Simulation summary

According to r2SCAN+rVV10, an antiparallel bilayer of H-WTe2 on HfS2 with its upper layer shifted 5/12 of the cell's long diagonal from AbC CbC stacking (sites lettered from the bottom, anions in capitals, strained to a common lattice, AbC AcA is at 1/3) (remark: not checked against measurements; rough, as the gap is nearly or fully closed) has an energy relative to AbC AcA stacking of 11.91 meV per unit cell, an interlayer gap Δz between the interfacial atomic planes of 3.339 Å and an electrostatic potential of the top vacuum region relative to the bottom one of 275.3 mV.